Computed values

When triclinic Sn3Hg2CdAg6S6Se6 [P1] is calculated with r²SCAN, the formation energy referenced to the P1 phases of Ag2HgSnS2Se2 and Ag2CdSnS2Se2 is 0.325 meV per atom.